Computed values

At the DFT-r2SCAN level, NiP3 [Im-3] shows a mean voltage with Li down to 0.05 V of 0.92 V, a capacity for Li down to 0.05 V of 1591 mAh/g and a change of volume with Li down to 0.05 V of 214 %.

According to DFT-r2SCAN, ordered Ta₀.₅Nb₀.₅O₂ [P2₁] has a mean voltage with Li down to 0.05 V of 0.81 V, a capacity for Li down to 0.05 V of 635 mAh/g and a change of volume with Li down to 0.05 V of 88 %.

According to DFT-r2SCAN, Sc₂WO₆ [P4₂/mnm] has a mean voltage with Li down to 0.05 V of 1.50 V, a capacity for Li down to 0.05 V of 435 mAh/g and a change of volume with Li down to 0.05 V of 37 %.

At the r²SCAN+rVV10 level, Zr₃TaSe₈ [R3̄m] shows a mean voltage with Li down to 0.05 V of 1.07 V, a capacity for Li down to 0.05 V of 395 mAh/g and a change of volume with Li down to 0.05 V of 70 %.